DFT (PBEsol) gives ordered Ba0.125Sr0.875Pb2 (space group Pm, No. 6) a crystallographic density Dx of 8.553 g cm⁻³, an average nearest-neighbor distance of 3.233 angstrom, a unit-cell parameter a of 9.378 angstrom, a cell length b of 7.108 angstrom, a c-axis lattice parameter of 11.84 angstrom and a lattice angle β of the conventional cell of 90.66 deg.